DFT results

Crystal; Symmetry; Case; Method; Remark; Result
R-Nb2O5; C2/m; (100) surface, 12.9 Å film; RPBE; doubtful: it includes the strain energy of another functional's geometry; specific surface energy 0.39 J m-2
AsO4Sb; -; substitutional chlorine impurity at the oxygen site (site 3 of 3) in a sheet, 1-in-16 replacement; PBEsol; -; valence band maximum below the vacuum level 5.47 eV
Zn3Cd2S3Se2; Cm; -; PET-OMat-S (machine-learned potential); -; "Hill-averaged shear modulus G_H 23.98 GPa; E_VRH 63.03 GPa; frequency of the highest optical mode at Γ in the computed cell 299.0 cm⁻¹; ΔE_mix vs. Cm Cd5S3Se2 and Cm Zn5S3Se2 8.774 meV/atom"
metallic silver; -; (001) film, ca. 8 Å thick, outermost silver exchanged for platinum; LDA; -; work function φ 6.07 eV